Co2 O1 S1 (space group P6̄m2), at 5 GPa | GGA-PBEsol | frequency of the lowest Γ-point optical mode (negative values denote imaginary frequencies) 162.6 cm-1
FeCoPdRh (space group Pmmm) | PET-OMat-S (machine-learned potential) | frequency of the lowest Γ-point optical mode (negative values denote imaginary frequencies) 117.0 cm-1